1. Ag3SO4F [P-43m, no. 215], uniaxial strain ε = -1% along [110]: DFT (PBEsol) V/N 13.6 Å³/atom
2. InY2CaO [P4/mmm, no. 123]: HSE06 hybrid DFT density of states N(E) averaged over approximately EF ± 0.2 eV 0.340 states/eV per atom, polycrystalline shear modulus in the Voigt-Reuss-Hill approximation 55.81 GPa, Young's modulus (Voigt–Reuss–Hill average) 134.3 GPa, elastic tensor component C11 150.1 GPa, elastic tensor component C12 47.79 GPa, elastic tensor component C13 39.90 GPa
3. ordered InP0.4As0.2Sb0.4 [I-4m2, no. 119]: DFT (PBEsol) lowest optical-branch frequency at the BZ center (negative for an imaginary mode) 31.09 cm-1
4. Ge2Se [P2_1/m, no. 11]: DFT-LDA density of states N(E) averaged over approximately EF ± 0.4 eV 0.115 states/eV per atom
5. Hf2OS [P6_3/mmc, no. 194], constrained to the Hf2CS lattice: DFT-LDA density of states N(E) averaged over approximately EF ± 0.2 eV 0.813 states/eV per atom
6. Hg4Zn2Se5Te [P3m1, no. 156], (10-10) plane strained biaxially by +3%, remaining dimensions unchanged: PET-MAD-S 1.6 (machine-learned potential) (remark: without LO-TO splitting) ω_max(Γ) 200 cm-1
7. AuCuLu10 [I4/mmm, no. 139], uniaxial strain ∥ [001]: +2.4%, transverse dimensions constant: DFT (PBEsol) density of states N(E) averaged over approximately EF ± 0.4 eV 1.259 states/eV per atom, energy relative to the unstrained structure 3.414 meV/atom, axial stress under uniaxial loading (tensile positive) 1.866 GPa
8. AlKSi [P6_3/mmc, no. 194]: DFT (PBEsol) V/N 27.6 Å³/atom